compound	space group	case	theory	remark	density of states within about 0.4 eV of the Fermi level [states/eV per atom]
cubic AuMg7	Fm-3m	neutral O_i center, 64 atoms per supercell	HSE06	doubtful	0.408
tetragonal Pt9RuMg2	P4/mmm	-	OFR2	-	0.968
hexagonal InZr4MgC2	P-6m2	-	OFR2	-	0.550
La2BiO2	I4/mmm	Ga substituting for Bi, 1 in 5	PBEsol	-	0.293
BaSrRhO3	C2/m	-	HSE12s	-	0.229
orthorhombic Sn4AuSb3	Pmn21	neutral Sn_Au center, 32 atoms per supercell	PBEsol	doubtful: a reported test of magnetic order or of stability may not show what is said of it	0.329
monoclinic W2P3	C2/m	neutral v_P center (site 1 of 3), 30 atoms per supercell	r2SCAN	-	0.390
ScRuGa	P-62m	neutral Sc vacancy, 27-atom cell	HSE06	-	0.388